First-principles data

- W4Mo [#69], (010) slab, t_film = 9.0 Å: PBE work function φ 4.8 eV
- TiGeSi [#15], (001) slab, t_film = 6.5 Å: PBE density of states within about 0.2 eV of the Fermi energy 0.964 states/eV per atom
- tetragonal Mn2As, Si_As, 1 out of 8: MACE-MPA-0 (machine-learned potential) substitution energy E_sub -0.3 eV
- InGaN2 [#156], Sn_Ga, 1 out of 9: AM05 (remark: doubtful: it includes the strain energy of another functional's geometry) substitution energy E_sub 1.6 eV
- TlNaF2 [#166], (11-20) slab, t_film = 3.5 Å: PET-MAD-S 1.6 (machine-learned potential) surface energy per unit area 0.2 J m⁻²
- InGaAsSb [#160], (11-20) slab, t_film = 8.8 Å: PBE CBM depth below vacuum 4.0 eV
- PdSeS [#14], N_S, 1 out of 8: PBE (remark: doubtful: it includes the strain energy of another functional's geometry) substitution energy E_sub 2.2 eV
- ZnSe, (110) slab, t_film = 8.0 Å: PBE valence band maximum below the vacuum level 5.9 eV; vs observed: ionisation energy = 6.82 eV ((110) face, photothreshold)